First-principles data

| Formula | Space group | System | Method | Remark | Result |
|---|---|---|---|---|---|
| β-Ge₃N₄ | - | +2% equibiaxial strain in (0001) | r²SCAN+D3(BJ) | doubtful | hole mass (harmonic mean over directions) 2.984 m_e |
| Li₄PH | I4₁/a | - | PW91 | - | hole mass (harmonic mean over directions) 1.297 m_e |
| Y2HfTiO7 | Cm | at 10 GPa | DFT-PBE | doubtful | hole mass (harmonic mean over directions) 3.448 m_e |
| Pb₂SnTi₃O₉ | P-3m1 | - | DFT-PBEsol | - | hole mass (harmonic mean over directions) 0.404 m_e; shear modulus (Hill average) 96.20 GPa; Young's modulus (Hill average) 247.0 GPa; elastic constant C11 320.3 GPa; elastic constant C12 126.3 GPa |
| Na3AlCSe | Ima2 | +2% biaxial strain in the (001) plane, other dimensions held | DFT-PBEsol | - | hole mass (harmonic mean over directions) 1.743 m_e; energy relative to the unstrained cell 2.930 meV/atom; mean in-plane stress, positive in tension 1.283 GPa |
| ordered W₀.₅Mo₀.₅SeTe | P3m1 | - | optB88-vdW | - | hole mass (harmonic mean over directions) 1.105 m_e |
| SnZnS₂ | P-6m2 | - | rev-vdW-DF2 | doubtful | hole mass (harmonic mean over directions) 1.298 m_e |
| ordered Ba₀.₅Sr₀.₅HfO₃ | Amm2 | +1% equibiaxial strain in (001) | DFT (LDA) | doubtful | hole mass (harmonic mean over directions) 1.345 m_e |
| GaAl2PAs2 | I-4m2 | - | DFT (LDA) | - | hole mass (harmonic mean over directions) 0.221 m_e |
| AuScO₂ | P6₃/mmc | - | revPBE | - | hole mass (harmonic mean over directions) 0.806 m_e |
| ordered Sc₀.₅Al₀.₅N | R-3m | +2% equibiaxial strain in (0001) | DFT (LDA) | - | hole mass (harmonic mean over directions) 0.445 m_e; mean in-plane stress, positive in tension 10.95 GPa |
| ordered Cd₀.₅Mg₀.₅SnO₃ | R3 | +2.4% equibiaxial strain in (11-20) | PBE+D3 | - | hole mass (harmonic mean over directions) 2.224 m_e; energy relative to the unstrained cell 9.215 meV/atom; mean in-plane stress, positive in tension 5.007 GPa |
| KLaSiS₄ | P2₁/m | +2.4% biaxial (001) strain at constant perpendicular cell length | DFT-r2SCAN | - | hole mass (harmonic mean over directions) 0.928 m_e; energy relative to the unstrained cell 6.266 meV/atom; mean in-plane stress, positive in tension 1.591 GPa |
| Mo4S5Se3 | Cm | -1.2% biaxial strain in the (100) plane | GFN1-xTB (tight binding) | doubtful: it relaxed to a cell whose proportions differ from the given one's by over 8% | hole mass (harmonic mean over directions) 1.251 m_e; energy relative to the unstrained cell 2.944 meV/atom; mean in-plane stress, positive in tension -2.148 GPa |
| LuHf₂TaO₈ | I-4 | - | DFT-r2SCAN | doubtful | hole mass (harmonic mean over directions) 1.986 m_e |
| ordered In₀.₅Ga₀.₅N | Cm | uniaxial strain ε = -3% along [001] | DFT-PBEsol | - | hole mass (harmonic mean over directions) 0.182 m_e; energy relative to the unstrained cell 7.731 meV/atom; uniaxial stress, positive in tension -5.975 GPa |